Calculated properties

* KBiSTe (space group Cm): DFT (r2SCAN) (remark: doubtful) hole effective mass (harmonic mean over directions) 1.584 m₀
* GaBNAs (space group Cmm2): HSE06+D3(BJ) theoretical minimum vertical band gap 1.301 eV
* Ba2HfBiO6 (space group C2/m): DFT-PBEsol average of the 8 shortest interatomic distances from the Ba site 2.907 Å
* Ge4SSeTe2 (space group C2/m): HSE06@PBE theoretical band-gap energy 0.6 eV
* Pd2Co7La3 (space group R-3m), at the lattice parameters of La3Ir7Pd2: DFT (r2SCAN) density of states within about 0.4 eV of the Fermi energy 0.977 states/eV per atom, spin polarisation in the vicinity of the Fermi level -52.80 %, highest spin magnetic moment among all atomic sites 1.804 Bohr magnetons
* Sc2Co3Si (space group P63/mmc): WC (remark: doubtful: it includes the strain energy of another functional's geometry) enthalpy of formation -0.7 eV per atom
* CrIBr2 (space group C2), FM ordering: DFT (LDA) magnetization M 0.8 Bohr magnetons per atom
* Pt3TaSe8 (space group C2/m), uniaxially strained by -0.8% along [001]: HSE06+D3(BJ) V/N 20 Å3/atom
* TaFePb2O6 (space group Pmm2), uniaxially strained by +2% along [001]: DFT (r2SCAN) (remark: not the ground state) longest Pb–neighbour distance in the first coordination sphere 3.280 Å
* Ti2Hf4SiGe3 (space group Amm2): hybrid DFT (HSE06) V/N 18 Å3/atom
* InPtTi (space group P6_3/mmc): MS-B86bl enthalpy of formation -0.6 eV per atom
* monoclinic KO3Cl: SevenNet-0 (machine-learned potential) enthalpy of formation -0.8 eV per atom; vs measured: formation enthalpy -93.5 kcal/mol, or -0.8109 eV/atom (monoclinic, 298 K)
* Cr6O (space group P-31m): PET-OMat-S (machine-learned potential) Voigt–Reuss–Hill shear modulus 22.75 GPa, VRH Young's modulus 59.08 GPa, elastic constant C11 76.03 GPa, elastic constant C12 41.01 GPa, elastic constant C13 25.00 GPa, elastic constant C33 106.3 GPa
* CrPd2Au6 (space group C2/m): DFT-PBEsol magnetization M 0.4 Bohr magnetons per atom
* Fe6O (space group P-31m): DFT (r2SCAN) enthalpy of formation -0.2 eV per atom
* Pd2Cu3Au3 (space group P2/m): DFT-PBEsol enthalpy of formation 0.0 eV per atom
* ScHfNi4Si2 (space group Amm2): DFT-PBEsol enthalpy of formation -0.8 eV per atom
* Al3AgMg4 (space group P4/mmm): optB86b-vdW V/N 19 Å3/atom
* Pt2Mg4YSr (space group Amm2), uniaxially strained by +2% along [100]: MACE-MPA-0 (machine-learned potential) strain energy E_s 1.362 meV/atom, σ (uniaxial, tension positive) 0.942 GPa
* Cr5Ni3 (space group Cmmm): MEAM (force field) (remark: doubtful: it relaxed to a cell whose proportions differ from the given one's by over 8%) V/N 12 Å3/atom
* Al4CoRh2Ag (space group R-3m): HSEsol density of states within about 0.2 eV of the Fermi energy 0.365 states/eV per atom
* HfAgSi2 (space group P4/nmm): DFT-PBEsol V/N 16 Å3/atom
* In2Ru8TiSc5 (space group P2/m): N12 density of states within about 0.4 eV of the Fermi energy 0.842 states/eV per atom
* PbMgP2 (space group I-42d): DFT-PBEsol onset of the high-absorption region (α ≥ 10/μm) 1.314 eV, R(589 nm) 35.73 %, index of refraction n for 589 nm light 3.251, 589 nm extinction coefficient 1.471, index of refraction n for 193 nm light 1.361, 193 nm extinction coefficient 2.343
* Au6MnHf (space group C2/m): hybrid DFT (HSE06) magnetization M 0.6 Bohr magnetons per atom
* Rn (space group Fm-3m): HSE06+D3 theoretical band-gap energy 6.1 eV
* CoNi6Si7 (space group P4/mmm), (100) biaxial strain, ε = -0.5%: DFT-PBEsol V/N 11 Å3/atom
* Mg2SiGeO6 (space group P1), uniaxially strained by +0.75% along [001]: rigid-ion Morse (force field) (remark: doubtful: it relaxed to a cell whose proportions differ from the given one's by over 8%) V/N 11 Å3/atom
* NiCo4 (space group Immm), (100) biaxial strain, ε = +1%: DFT-PBEsol theoretical band-gap energy 0.0 eV
* PbSn3Cu2 (space group Pn-3m): DFT (LDA) (remark: doubtful) density of states within about 0.4 eV of the Fermi energy 0.541 states/eV per atom
* Pt4Mo (space group I4/m): DFT-PBEsol theoretical band-gap energy 0.0 eV
* BaSiN2O8 (space group C2/m): DFT (r2SCAN) V/N 11 Å3/atom